Relaxed structures from a DFT study of these cases:
- Al on Si's site with added H near the interface of nitrided SiO2 on the polar faces of 4H-SiC
- Al on Si's site near the interface of nitrided SiO2 on the polar faces of 4H-SiC

They can include metastable forms and reference structures, such as a clean host or a free molecule. Learned potentials proposed many of the starting structures, and made any amorphous part.

A periodic cell (AlC83H4N13O62Si121, charge +1, net moment 1 μB), relaxed in r2SCAN:
284
Lattice="11.0972 0 0 -0.4268 11.089 0 -0.4669 -0.38 26.8402" pbc="T T T"
C 7.984 0.705 0.542
C 2.023 2.063 0.715
C 6.339 6.522 0.749
C 3.283 7.292 0.691
C 0.205 7.953 0.683
C 10.126 2.944 0.795
N 5.001 1.382 0.923
C 1.212 5.062 0.864
N 8.371 8.792 0.885
N 5.402 9.572 0.866
N 2.446 10.255 0.944
N 10.54 10.976 0.899
N 7.091 3.612 0.967
N 4.189 4.289 0.972
N 9.246 5.829 1.006
Si 7.101 10.014 1.248
Si 9.726 1.141 1.304
Si 6.68 1.906 1.34
Si 5.024 7.858 1.272
Si 1.99 8.555 1.326
Si 10.042 9.294 1.289
Si 1.573 0.329 1.357
Si 3.753 2.593 1.355
Si 0.76 3.335 1.422
Si 8.773 4.14 1.423
Si 5.839 4.784 1.424
Si 2.941 5.519 1.421
Si 8.046 7.082 1.397
Si 4.135 10.763 1.355
Si -0.161 6.255 1.46
C 9.681 1.138 3.215
C 6.71 1.859 3.235
C 4.989 7.779 3.196
C 1.989 8.5 3.228
C 10.121 9.244 3.208
C 7.125 10.034 3.184
C 4.138 10.738 3.248
C 1.573 0.382 3.252
C 3.711 2.597 3.26
C 0.741 3.337 3.294
C 8.826 4.092 3.295
C 5.854 4.839 3.293
C 2.879 5.568 3.294
C -0.123 6.293 3.314
C 7.977 7.064 3.275
Si 8.833 10.492 3.841
Si 6.272 0.145 3.871
Si 3.282 0.871 3.883
Si 0.296 1.608 3.885
Si 8.405 2.357 3.883
Si 5.434 3.099 3.873
Si 2.447 3.835 3.905
Si 10.541 4.567 3.914
Si 7.555 5.337 3.91
Si 4.58 6.07 3.896
Si 1.587 6.79 3.902
Si 9.686 7.544 3.897
Si 6.695 8.304 3.853
Si 3.705 9.01 3.858
Si 0.717 9.739 3.866
C 6.268 0.144 5.781
C 3.287 0.879 5.79
C 0.296 1.609 5.786
C 8.408 2.356 5.785
C 5.455 3.11 5.761
C 2.446 3.836 5.8
C 10.541 4.576 5.795
C 7.557 5.336 5.796
C 4.577 6.071 5.792
C 1.583 6.791 5.799
C 9.684 7.542 5.788
C 6.689 8.29 5.768
C 3.704 9.009 5.774
C 0.721 9.734 5.766
C 8.829 10.485 5.755
Si 3.765 2.611 6.328
Si 1.572 0.365 6.4
Si 9.683 1.113 6.392
Si 6.704 1.864 6.405
Si 0.72 3.341 6.409
Si 8.826 4.092 6.396
Si 5.857 4.842 6.406
Si 2.875 5.57 6.41
Si -0.135 6.309 6.402
Si 7.975 7.061 6.408
Si 4.99 7.793 6.412
Si 2.001 8.514 6.417
Si 10.11 9.261 6.403
Si 7.121 10.005 6.4
Si 4.134 10.733 6.407
C 3.8 2.699 8.24
H 2.775 3.105 8.153
C 1.543 0.253 8.266
C 9.672 1.112 8.282
C 6.664 1.878 8.307
C 0.675 3.39 8.288
C 8.801 4.1 8.278
C 5.87 4.862 8.305
C 2.876 5.562 8.304
C -0.145 6.324 8.288
C 7.975 7.06 8.308
C 4.984 7.79 8.312
C 2 8.493 8.323
C 10.091 9.25 8.304
C 7.111 10.005 8.302
C 4.112 10.737 8.315
Si 7.963 0.638 8.932
Si 10.065 2.859 8.854
Si 7.117 3.607 8.932
Si 1.141 5.111 8.885
Si 9.255 5.817 8.924
Si 6.279 6.576 8.943
Si 0.279 8.029 8.946
Si 8.396 8.778 8.938
Si 5.406 9.507 8.948
Si -0.572 10.956 8.931
Si 4.965 1.359 8.956
Al 1.85 1.97 9.004
Si 4.205 4.407 8.965
Si 3.281 7.283 8.957
Si 2.407 10.21 8.957
C 10.07 2.844 10.723
C 7.976 0.639 10.834
C 4.974 1.372 10.844
C 7.125 3.603 10.831
C 1.156 5.119 10.765
C 9.263 5.808 10.833
C 6.271 6.553 10.845
C 8.406 8.785 10.838
C -0.117 -0.097 10.851
C 2.027 2.074 10.937
C 4.149 4.336 10.869
C 3.275 7.274 10.87
C 0.273 8.026 10.863
C 5.405 9.491 10.854
C 2.414 10.228 10.881
Si 0.686 3.376 11.127
Si 9.698 1.139 11.439
Si 6.694 1.878 11.45
Si 8.845 4.076 11.428
Si 7.983 7.057 11.443
Si 3.719 2.612 11.51
Si 5.868 4.833 11.495
Si 2.846 5.55 11.5
Si -0.134 6.295 11.482
Si 4.982 7.757 11.503
Si 1.978 8.493 11.501
Si 10.108 9.281 11.486
Si 7.112 10.003 11.463
Si 4.13 10.725 11.479
Si 1.577 0.364 11.562
C 0.795 3.268 12.892
C 9.729 1.162 13.338
C 6.692 1.882 13.319
C 8.906 4.045 13.349
C 7.999 7.057 13.309
C 3.719 2.607 13.413
C 5.913 4.831 13.408
C 2.833 5.499 13.437
C -0.122 6.247 13.44
C 4.97 7.721 13.427
C 1.968 8.474 13.387
C 10.115 9.306 13.399
C 7.111 10.007 13.352
C 4.14 10.71 13.371
C 1.6 0.386 13.542
Si 0.36 1.783 13.907
Si 8.413 2.35 13.935
Si 2.264 3.733 13.903
Si -0.403 4.413 13.87
Si 7.665 5.335 13.935
Si 3.685 8.978 13.949
Si 6.261 0.158 13.966
Si 3.347 0.877 14.046
Si 5.448 3.127 14.025
Si 9.67 7.583 13.972
Si 6.699 8.263 13.987
Si 8.804 10.544 13.96
Si 4.562 5.963 14.074
Si 1.575 6.727 14.102
Si 0.719 9.719 14.106
C 0.732 3.296 15.124
O 7.968 5.437 15.545
H 6.716 8.254 15.467
O 8.406 2.191 15.572
O 3.487 8.941 15.57
O 8.565 10.739 15.593
N 6.314 0.412 15.706
O 3.653 0.97 15.665
O 4.552 5.672 15.709
N 9.509 7.764 15.681
N 5.402 3.104 15.779
N 0.738 9.411 15.846
N 1.64 6.784 15.874
Si 7.936 0.755 16.215
H 0.623 3.343 16.209
Si 5.076 1.466 16.326
Si 2.14 8.426 16.32
Si 9 6.304 16.447
O 10.379 5.426 16.686
Si -0.625 8.764 16.725
Si 5.022 4.497 16.759
Si 0.622 6.244 17.197
O 6.133 5.179 17.726
O 0.026 7.665 17.739
O 7.928 0.876 17.789
O 3.918 3.927 17.841
O 8.244 6.752 17.769
O 2.599 8.397 17.842
O 9.751 9.677 17.844
O 4.927 1.521 17.938
Si 6.888 6.352 18.544
O 1.167 5.641 18.618
O 5.978 7.685 18.69
O 0.294 0.634 18.82
Si 4.002 2.59 18.776
O 2.523 1.978 18.967
Si 10.015 10.465 19.232
Si 7.627 0.39 19.298
O 6.035 10.344 19.332
Si 2.48 8.842 19.38
O 2.086 10.409 19.376
Si 1.731 0.727 19.574
O 9.012 -0.234 19.804
Si 5.55 8.838 19.751
O 7.441 5.812 19.952
Si 0.689 6.363 20.042
O 3.961 8.766 20.005
O 10.149 6.21 20.122
O 1.439 7.823 20.105
O 7.412 1.741 20.151
O 4.625 2.822 20.235
O -0.371 9.798 20.564
Si 8.812 5.521 20.768
O 8.931 3.894 20.878
O 6.245 8.443 21.147
O 1.42 0.855 21.171
Si 7.921 2.713 21.358
O 1.199 5.634 21.399
Si 5.129 2.621 21.756
Si 0.212 10.665 21.834
O 6.55 3.387 21.921
O 5.434 1.074 22.154
O 8.581 6.147 22.228
O 7.591 10.432 22.163
O 8.657 1.837 22.509
Si 6.607 9.207 22.51
O 10.527 0.038 22.775
O 3.984 3.122 22.764
O 1.265 9.898 22.799
Si 8.973 0.326 23.005
Si 1.296 5.777 23.003
O 5.303 9.806 23.245
O 2.35 6.921 23.441
Si 5.276 0.235 23.53
Si 7.73 6.616 23.498
O 7.34 8.17 23.465
O 1.83 4.372 23.568
O 6.396 5.712 23.661
O -0.098 6.13 23.731
O 3.716 0.225 23.871
Si 3.187 3.663 24.05
Si 2.035 10.355 24.159
O 8.626 0.009 24.574
O 4.589 7.321 24.701
O 6.138 0.864 24.773
O 4.203 4.682 24.791
Si 5.298 5.866 24.826
O 8.633 6.534 24.816
Si 2.991 7.524 24.788
O 2.569 9.057 24.938
O 1.502 0.13 25.126
O 2.653 2.532 25.079
Si 10.125 6.053 25.09
O -0.055 2.159 25.205
O 8.266 2.369 25.346
Si 7.599 0.865 25.505
O 9.983 4.471 25.461
Si 1.422 1.652 25.676
Si 9.732 2.912 25.813
O 2.522 6.699 26.117
O -0.287 7.147 26.116
O 6.139 5.87 26.203
H 0.789 4.686 26.614

A periodic cell (AlC83H4N13O62Si121, charge -1, net moment 1 μB), relaxed in r2SCAN:
284
Lattice="11.0972 0 0 -0.4268 11.089 0 -0.4669 -0.38 26.8402" pbc="T T T"
C 7.987 0.697 0.538
C 2.022 2.057 0.712
C 3.288 7.286 0.692
C 0.208 7.946 0.684
C 10.127 2.94 0.793
C 6.341 6.518 0.751
N 5.003 1.379 0.914
C 1.215 5.054 0.859
N 8.37 8.788 0.882
N 5.402 9.563 0.856
N 2.448 10.247 0.936
N 10.542 10.968 0.895
N 7.089 3.606 0.959
N 4.191 4.284 0.967
N 9.25 5.822 0.999
Si 9.726 1.139 1.306
Si 6.686 1.895 1.347
Si 5.026 7.854 1.277
Si 1.995 8.546 1.329
Si 10.043 9.286 1.292
Si 7.097 10.011 1.25
Si 1.574 0.321 1.362
Si 3.756 2.586 1.357
Si 0.759 3.33 1.422
Si 8.774 4.128 1.43
Si 5.843 4.779 1.425
Si 2.942 5.516 1.424
Si 8.05 7.078 1.401
Si 4.142 10.758 1.361
Si -0.157 6.246 1.465
C 1.578 0.375 3.248
C 9.683 1.13 3.212
C 6.713 1.854 3.234
C 4.993 7.774 3.196
C 1.994 8.493 3.225
C 10.124 9.234 3.202
C 7.13 10.029 3.183
C 4.144 10.731 3.248
C 3.715 2.59 3.254
C 0.745 3.33 3.29
C 8.83 4.085 3.295
C 5.859 4.834 3.289
C 2.882 5.563 3.291
C -0.12 6.287 3.314
C 7.978 7.057 3.273
Si 8.842 10.483 3.843
Si 6.277 0.14 3.865
Si 3.288 0.864 3.878
Si 0.301 1.597 3.883
Si 8.409 2.352 3.876
Si 5.441 3.094 3.872
Si 2.454 3.829 3.904
Si 10.544 4.563 3.912
Si 7.562 5.33 3.909
Si 4.586 6.062 3.896
Si 1.59 6.784 3.897
Si 9.689 7.536 3.896
Si 6.704 8.297 3.854
Si 3.709 9.007 3.857
Si 0.721 9.732 3.862
C 6.281 0.138 5.778
C 3.298 0.873 5.783
C 0.308 1.602 5.779
C 8.422 2.348 5.781
C 5.469 3.103 5.755
C 2.458 3.83 5.794
C 10.553 4.568 5.79
C 7.569 5.328 5.795
C 4.588 6.065 5.79
C 1.594 6.782 5.795
C 9.694 7.533 5.787
C 6.701 8.283 5.768
C 3.715 9.002 5.772
C 0.731 9.722 5.755
C 8.842 10.478 5.754
Si 3.777 2.608 6.326
Si 1.58 0.351 6.392
Si 9.697 1.107 6.392
Si 6.717 1.859 6.403
Si 0.731 3.332 6.409
Si 8.839 4.084 6.399
Si 5.869 4.835 6.407
Si 2.885 5.561 6.41
Si -0.124 6.299 6.404
Si 7.986 7.053 6.411
Si 5 7.786 6.412
Si 2.01 8.505 6.415
Si 10.121 9.252 6.403
Si 7.133 9.998 6.4
Si 4.144 10.728 6.405
C 1.548 0.236 8.244
C 3.825 2.696 8.222
H 2.793 3.09 8.183
C 9.681 1.105 8.279
C 6.676 1.873 8.305
C 0.689 3.378 8.276
C 8.815 4.092 8.278
C 5.884 4.857 8.306
C 2.886 5.554 8.3
C -0.134 6.312 8.288
C 7.985 7.052 8.31
C 4.992 7.784 8.313
C 2.007 8.484 8.321
C 10.099 9.24 8.305
C 7.119 9.999 8.303
C 4.12 10.732 8.312
Si 7.974 0.634 8.934
Si 10.085 2.851 8.866
Si 7.131 3.602 8.936
Si 1.152 5.091 8.896
Si 9.267 5.807 8.931
Si 6.288 6.57 8.945
Si 8.405 8.771 8.939
Si 5.413 9.504 8.948
Si -0.562 10.949 8.927
Si 4.973 1.357 8.956
Al 1.858 1.943 8.991
Si 4.216 4.4 8.961
Si 3.287 7.274 8.958
Si 0.286 8.016 8.95
Si 2.41 10.205 8.952
C 10.089 2.839 10.725
C -0.111 -0.099 10.847
C 7.982 0.637 10.834
C 4.984 1.37 10.842
C 7.137 3.601 10.835
C 1.165 5.103 10.764
C 9.27 5.802 10.84
C 6.275 6.551 10.847
C 8.41 8.782 10.84
C 2.049 2.056 10.872
C 4.154 4.331 10.865
C 3.279 7.269 10.87
C 0.276 8.016 10.866
C 5.408 9.489 10.853
C 2.416 10.221 10.876
Si 0.735 3.332 11.187
Si 9.707 1.146 11.44
Si 6.698 1.876 11.446
Si 8.868 4.065 11.447
Si 7.991 7.051 11.445
Si 1.59 0.389 11.543
Si 3.698 2.599 11.491
Si 5.871 4.827 11.491
Si 2.841 5.543 11.498
Si -0.121 6.274 11.498
Si 4.983 7.756 11.498
Si 1.981 8.492 11.497
Si 10.117 9.281 11.483
Si 7.115 10.004 11.459
Si 4.129 10.725 11.471
C 0.719 3.343 12.913
C 9.723 1.174 13.344
C 6.68 1.888 13.319
C 7.997 7.062 13.314
C 3.694 2.62 13.403
C 8.897 4.055 13.373
C 5.904 4.836 13.407
C 2.824 5.506 13.441
C 4.967 7.726 13.426
C 1.964 8.487 13.389
C 10.112 9.315 13.4
C 7.109 10.013 13.351
C 4.133 10.716 13.367
C 1.587 0.413 13.533
C -0.132 6.257 13.46
Si 0.353 1.841 13.929
Si 8.405 2.361 13.932
Si 2.211 3.741 13.919
Si -0.383 4.391 13.934
Si 7.66 5.336 13.937
Si 3.681 8.985 13.941
Si 6.253 0.163 13.954
Si 3.332 0.892 14.027
Si 5.423 3.132 14.007
Si 9.676 7.587 13.968
Si 6.698 8.268 13.98
Si 8.805 10.557 13.954
Si 4.55 5.967 14.066
Si 1.564 6.734 14.092
Si 0.716 9.746 14.093
C 0.73 3.304 15.232
H 6.711 8.262 15.462
O 8.388 2.194 15.576
O 7.944 5.46 15.557
O 3.489 8.94 15.569
O 8.555 10.739 15.594
N 6.303 0.41 15.703
O 3.642 0.971 15.656
O 4.554 5.686 15.712
N 9.506 7.779 15.685
N 5.389 3.107 15.773
N 0.738 9.426 15.844
N 1.63 6.793 15.878
Si 7.925 0.756 16.201
Si 5.064 1.468 16.307
H 0.719 3.276 16.322
Si 2.136 8.434 16.308
Si 8.981 6.328 16.445
Si 5.014 4.499 16.743
O 10.348 5.449 16.728
Si -0.621 8.776 16.715
Si 0.608 6.258 17.191
O 6.121 5.175 17.732
O 0.028 7.686 17.746
O 7.919 0.87 17.782
O 3.915 3.935 17.842
O 8.218 6.785 17.767
O 2.599 8.413 17.837
O 9.754 9.69 17.843
O 4.914 1.52 17.927
Si 6.87 6.356 18.535
O 1.16 5.656 18.618
O 5.946 7.679 18.7
O 0.277 0.656 18.831
Si 3.998 2.592 18.76
O 2.514 1.99 18.968
Si 10.007 10.475 19.227
Si 7.619 0.39 19.285
O 6.026 10.344 19.333
Si 2.466 8.854 19.369
O 2.068 10.422 19.371
Si 1.72 0.742 19.57
O 9.001 -0.235 19.802
Si 5.532 8.841 19.753
O 7.43 5.817 19.945
Si 0.679 6.377 20.032
O 3.943 8.786 20.012
O 7.404 1.741 20.141
O 10.137 6.219 20.119
O 1.43 7.837 20.105
O 4.62 2.812 20.226
O -0.378 9.812 20.563
Si 8.801 5.525 20.758
O 8.921 3.896 20.867
O 6.229 8.446 21.149
O 1.416 0.867 21.171
Si 7.913 2.712 21.347
O 1.185 5.647 21.392
Si 5.123 2.616 21.748
Si 0.209 10.676 21.832
O 6.542 3.388 21.909
O 5.439 1.073 22.151
O 8.571 6.144 22.222
O 7.594 10.424 22.158
O 8.648 1.835 22.495
Si 6.605 9.205 22.511
O 10.522 0.047 22.771
O 3.976 3.116 22.752
O 1.264 9.907 22.791
Si 8.966 0.327 23.006
Si 1.283 5.782 22.998
O 5.306 9.81 23.248
O 2.331 6.929 23.436
Si 5.281 0.24 23.535
O 1.829 4.375 23.546
Si 7.726 6.608 23.499
O 7.337 8.163 23.457
O 6.393 5.702 23.656
O -0.112 6.123 23.725
O 3.717 0.231 23.858
Si 3.178 3.66 24.041
Si 2.037 10.361 24.154
O 8.617 0.002 24.566
O 4.583 7.315 24.656
O 6.144 0.869 24.77
O 4.199 4.678 24.772
Si 5.292 5.864 24.822
O 8.631 6.527 24.812
Si 2.988 7.524 24.782
O 2.579 9.062 24.918
O 1.502 0.132 25.114
O 2.64 2.53 25.061
Si 10.123 6.044 25.099
O -0.06 2.149 25.194
O 8.272 2.361 25.336
O 9.981 4.459 25.445
Si 7.603 0.86 25.52
Si 1.415 1.65 25.684
Si 9.734 2.904 25.822
O 2.531 6.701 26.108
O -0.286 7.142 26.109
O 6.125 5.88 26.194
H 0.795 4.679 26.61

A periodic cell (AlC83H4N13O62Si121, charge -1, net moment 1 μB), relaxed in r2SCAN:
284
Lattice="11.0972 0 0 -0.4268 11.089 0 -0.4669 -0.38 26.8402" pbc="T T T"
C 7.983 0.705 0.541
C 2.018 2.065 0.713
C 3.285 7.293 0.695
C 0.206 7.956 0.681
C 10.123 2.948 0.792
C 6.336 6.525 0.755
N 4.999 1.386 0.917
C 1.21 5.063 0.858
N 8.367 8.796 0.884
N 5.398 9.571 0.861
N 2.446 10.255 0.938
N 10.539 10.977 0.897
N 7.081 3.613 0.957
N 4.185 4.291 0.969
N 9.245 5.831 0.996
Si 9.721 1.147 1.306
Si 5.022 7.862 1.281
Si 1.991 8.555 1.331
Si 10.041 9.294 1.293
Si 7.094 10.019 1.253
Si 1.572 0.329 1.365
Si 6.679 1.904 1.351
Si 3.751 2.592 1.361
Si 0.755 3.339 1.42
Si 8.766 4.137 1.423
Si 5.836 4.785 1.429
Si 2.937 5.523 1.425
Si 8.046 7.086 1.402
Si 4.137 10.765 1.366
Si -0.162 6.258 1.459
C 1.577 0.384 3.25
C 9.678 1.139 3.211
C 6.706 1.863 3.24
C 4.989 7.78 3.199
C 1.99 8.502 3.227
C 10.121 9.243 3.204
C 7.126 10.037 3.185
C 3.709 2.596 3.256
C 0.738 3.341 3.29
C 8.819 4.095 3.287
C 5.85 4.837 3.293
C 2.876 5.57 3.292
C -0.125 6.301 3.306
C 7.973 7.065 3.275
C 4.14 10.739 3.252
Si 8.838 10.491 3.845
Si 6.274 0.148 3.871
Si 3.286 0.874 3.889
Si 0.297 1.602 3.878
Si 8.404 2.36 3.874
Si 5.428 3.098 3.89
Si 2.454 3.834 3.906
Si 10.529 4.58 3.891
Si 7.55 5.338 3.91
Si 4.579 6.067 3.901
Si 1.586 6.792 3.896
Si 9.684 7.547 3.897
Si 6.699 8.305 3.857
Si 3.706 9.014 3.86
Si 0.718 9.743 3.867
C 6.281 0.142 5.781
C 3.296 0.877 5.79
C 0.304 1.613 5.777
C 8.418 2.357 5.777
C 5.442 3.101 5.775
C 2.444 3.836 5.796
C 10.523 4.596 5.762
C 7.551 5.335 5.794
C 4.578 6.067 5.792
C 1.587 6.79 5.793
C 9.688 7.545 5.79
C 6.696 8.288 5.77
C 3.713 9.006 5.774
C 0.729 9.733 5.763
C 8.84 10.486 5.756
Si 0.7 3.373 6.322
Si 1.589 0.363 6.401
Si 9.694 1.115 6.39
Si 6.714 1.865 6.407
Si 3.743 2.604 6.411
Si 8.819 4.095 6.39
Si 5.851 4.83 6.417
Si 2.876 5.562 6.411
Si -0.131 6.311 6.398
Si 7.979 7.057 6.413
Si 4.996 7.787 6.415
Si 2.009 8.511 6.414
Si 10.12 9.263 6.409
Si 7.133 10.002 6.404
Si 4.146 10.732 6.411
H 0.863 2.352 8.235
C 0.583 3.413 8.205
C 1.578 0.282 8.264
C 9.701 1.108 8.28
C 6.742 1.861 8.306
C 3.862 2.636 8.262
C 8.782 4.113 8.273
C 5.853 4.844 8.313
C 2.882 5.543 8.298
C -0.13 6.29 8.286
C 7.984 7.053 8.313
C 4.995 7.777 8.315
C 2.014 8.481 8.32
C 10.116 9.25 8.311
C 7.132 9.994 8.305
C 4.147 10.727 8.316
Si -0.1 -0.118 8.941
Si 8.003 0.623 8.937
Si 5.048 1.37 8.935
Si 9.998 2.864 8.873
Si 7.113 3.604 8.937
Si 1.178 5.093 8.906
Si 9.261 5.811 8.934
Si 6.281 6.554 8.946
Si 8.416 8.772 8.941
Al 2.293 1.911 9.024
Si 4.169 4.325 8.951
Si 3.295 7.264 8.96
Si 0.295 8.012 8.951
Si 5.424 9.495 8.95
Si 2.432 10.2 8.951
C 10.091 2.839 10.721
C 7.997 0.631 10.838
C 5.006 1.365 10.845
C 7.142 3.598 10.838
C 1.172 5.092 10.762
C 9.276 5.801 10.841
C 6.282 6.546 10.849
C 8.42 8.779 10.842
C -0.098 -0.099 10.855
C 2.064 2.058 10.887
C 4.156 4.323 10.872
C 3.286 7.263 10.871
C 0.286 8.011 10.866
C 5.42 9.482 10.856
C 2.429 10.219 10.877
Si 0.745 3.32 11.18
Si 9.716 1.142 11.445
Si 7.996 7.049 11.447
Si 1.602 0.386 11.546
Si 6.71 1.871 11.453
Si 3.721 2.597 11.514
Si 8.87 4.066 11.453
Si 5.871 4.822 11.49
Si 2.853 5.535 11.501
Si -0.115 6.271 11.498
Si 4.991 7.751 11.5
Si 1.991 8.488 11.498
Si 10.126 9.278 11.485
Si 7.125 9.999 11.463
Si 4.145 10.725 11.473
C 0.724 3.337 12.908
C 9.732 1.171 13.347
C 6.692 1.884 13.327
C 8.004 7.058 13.316
C 3.706 2.615 13.42
C 8.903 4.053 13.376
C 5.91 4.832 13.41
C 2.829 5.501 13.443
C 4.973 7.721 13.428
C 1.972 8.483 13.39
C 10.12 9.311 13.401
C 7.118 10.008 13.355
C 4.143 10.711 13.371
C 1.598 0.409 13.537
C -0.125 6.252 13.458
Si 0.361 1.836 13.93
Si 8.414 2.358 13.936
Si 2.217 3.736 13.919
Si -0.376 4.387 13.931
Si 7.664 5.333 13.938
Si 3.689 8.982 13.943
Si 6.262 0.159 13.959
Si 3.342 0.886 14.035
Si 5.435 3.129 14.016
Si 9.682 7.584 13.968
Si 6.704 8.264 13.983
Si 8.813 10.554 13.957
Si 4.556 5.962 14.068
Si 1.571 6.73 14.093
Si 0.723 9.743 14.095
C 0.737 3.302 15.228
H 6.717 8.256 15.465
O 8.4 2.192 15.581
O 7.949 5.456 15.559
O 3.495 8.935 15.571
O 8.565 10.737 15.597
N 6.313 0.407 15.709
O 3.653 0.964 15.665
O 4.558 5.681 15.714
N 9.513 7.775 15.685
N 5.402 3.103 15.781
N 0.744 9.423 15.846
N 1.634 6.79 15.88
Si 7.935 0.754 16.205
Si 5.074 1.464 16.315
H 0.726 3.275 16.318
Si 2.141 8.431 16.309
Si 8.987 6.324 16.446
Si 5.019 4.496 16.747
O 10.354 5.445 16.73
Si -0.616 8.773 16.717
Si 0.613 6.254 17.193
O 6.124 5.176 17.736
O 0.033 7.682 17.747
O 7.93 0.87 17.786
O 3.918 3.932 17.843
O 8.224 6.782 17.768
O 2.603 8.412 17.839
O 9.758 9.686 17.845
O 4.921 1.518 17.935
Si 6.875 6.357 18.536
O 1.164 5.654 18.621
O 5.954 7.682 18.7
O 0.281 0.652 18.831
Si 4.002 2.591 18.764
O 2.519 1.988 18.971
Si 10.01 10.472 19.228
Si 7.625 0.39 19.288
O 6.03 10.346 19.335
Si 2.471 8.853 19.371
O 2.074 10.421 19.377
Si 1.723 0.74 19.573
O 9.005 -0.237 19.806
Si 5.537 8.843 19.753
O 7.433 5.82 19.948
Si 0.683 6.377 20.034
O 3.948 8.784 20.013
O 7.41 1.742 20.144
O 10.14 6.221 20.123
O 1.435 7.837 20.107
O 4.622 2.816 20.23
O -0.375 9.809 20.565
Si 8.804 5.528 20.761
O 8.924 3.899 20.871
O 6.233 8.448 21.15
O 1.415 0.867 21.173
Si 7.916 2.714 21.35
O 1.188 5.648 21.394
Si 5.124 2.62 21.751
Si 0.208 10.675 21.834
O 6.545 3.389 21.912
O 5.438 1.076 22.152
O 8.571 6.147 22.224
O 7.591 10.43 22.163
O 8.652 1.838 22.499
Si 6.604 9.209 22.512
O 10.521 0.045 22.773
O 3.978 3.121 22.756
O 1.264 9.908 22.795
Si 8.966 0.33 23.009
Si 1.285 5.785 23
O 5.302 9.812 23.247
O 2.331 6.933 23.439
Si 5.279 0.243 23.535
O 1.829 4.379 23.55
Si 7.725 6.612 23.5
O 7.335 8.167 23.46
O 6.392 5.707 23.66
O -0.111 6.127 23.725
O 3.716 0.235 23.86
Si 3.179 3.664 24.044
Si 2.035 10.365 24.157
O 8.617 0.008 24.571
O 4.582 7.32 24.661
O 6.142 0.872 24.77
O 4.198 4.682 24.776
Si 5.291 5.868 24.825
O 8.63 6.533 24.813
Si 2.987 7.529 24.785
O 2.578 9.067 24.922
O 1.5 0.137 25.116
O 2.64 2.533 25.064
Si 10.122 6.051 25.098
O -0.061 2.155 25.194
O 8.269 2.367 25.336
O 9.98 4.466 25.445
Si 7.601 0.866 25.522
Si 1.413 1.655 25.685
Si 9.732 2.91 25.821
O 2.53 6.706 26.111
O -0.287 7.152 26.106
O 6.124 5.885 26.198
H 0.793 4.687 26.608
